DFT results

| compound | space group | system | theory | remark | Arrhenius activation energy at 300 °C of the net-transport (not tracer) diffusivity of Cu (along c) [eV] | log10 of the net-transport (not tracer) diffusivity of Cu in cm²/s at 100 °C (along c) | log10 of the net-transport (not tracer) diffusivity of Cu in cm²/s at 300 °C (along c) | log10 of the net-transport (not tracer) diffusivity of Cu in cm²/s at 400 °C (along c) |
|---|---|---|---|---|---|---|---|---|
| monoclinic CuAl | C2/m | Cu excess of 0.2 at.%, monoclinic cell setting with β = 125° | RPBE + transition-state theory with r²SCAN vibrations | the same calculation in r2SCAN missed its lab check on diffusion in compounds; leaves out a mechanism that could be faster; a lower path may exist | 1.63 | -22.4 | -14.7 | -12.6 |
| tetragonal copper dialuminide (CuAl2) | I4/mcm | 0.2 atomic percent excess aluminum | RPBE + transition-state theory with r²SCAN vibrations | the same calculation in r2SCAN missed its lab check on diffusion in compounds; a lower path may exist | 1.08 | -17.0 | -11.9 | -10.5 |